Calculated properties

We ran HISS on low-density a-InGaZnO₄ (5.24 g/cm³) with interstitial O (where, in charge state 0, a peroxide bond joins an O with 2.15 and 2.43 Å bonds to In and an O with 2.15 and 2.23 Å bonds to In, EF at the conduction band bottom, referenced to half the energy of O₂) (remark: a learned potential made the glass; not checked against measurements, and a related check on crystals missed; one site in one model; includes a lasting rearrangement of the glass) and found that its defect formation energy E^f[X^q] for q = -2 is -1.97 eV.

When an Al atom (in CH3Al; bonded to C, and to 2 O of the surface) of the adsorbed product of the step O-AlMe2* + H → O-AlMe* + CH4 (earlier: AlMe3 monomer binds at O-H and loses Me as CH4) on (101)-oriented α-cristobalite SiO₂ with a single-silanol surface concentration of 4.9 × 10¹⁴ cm⁻² (0.61 nm⁻² coverage) is calculated with HSE06 ΔSCF on r2SCAN+rVV10 geometries (remark: its lab check passed, but had no case like this; its calibration, in a metal, may not carry over; the product may have lower forms), the Al 2p3/2 binding energy (referenced to the vacuum level of the adsorbate-free surface, calibrated to one measured line) is 79.47 eV.